Calculated properties

Formula, Space group, System, Functional, Remark, Computed band gap [eV]
Cd2OS, "I-42d, #122", -, r2SCANh, -, 1.25
CdGeK2Se4, "I-4, #82", -, r2SCAN meta-GGA, -, 2.06
MoTa, "Pmmm, #47", -, DFT (PBEsol), -, 0.00
rhombohedral trinickel diselenide(0001) slab, "R32, #155", 9.5 Å thick film, HSE06 hybrid DFT, -, 0.00
BaCuSn3(100) slab, "I4mm, #107", 4.9 Å thick film, DFT (PBEsol), -, 0.00
Cd2Zn3S3Se2, R3m, "(11-20) surface, 4.0 Å film", r2SCAN meta-GGA, -, 2.71
CuS2Y(001) slab, "P212121, #19", 6.2 Å thick film, DFT (PBEsol), -, 1.43
Co2Se3, R-3c, "(0001) surface, 7.7 Å film", HSE06 hybrid DFT, doubtful, 0.39